We ran GGA-PBEsol on Cu2ZrNb (P4mm) and found that its second-order elastic constant C13 is 142.4 GPa, its second-order elastic constant C33 is 195.7 GPa, its second-order elastic constant C44 is 68.44 GPa, its ν (Hill average) is 0.371, its longitudinal acoustic velocity (polycrystalline average) is 5.076 km s⁻¹ and its transverse acoustic velocity v_T in polycrystalline form is 2.298 km s⁻¹. We ran HSE on Gd3Te2Se (P-3m1) (remark: not the ground state) and found that its second-order elastic constant C13 is 57.43 GPa, its second-order elastic constant C33 is 87.35 GPa, its second-order elastic constant C44 is 56.10 GPa, its maximum local spin moment is 7.260 Bohr magnetons, its ν (Hill average) is 0.304 and its longitudinal acoustic velocity (polycrystalline average) is 3.676 km s⁻¹.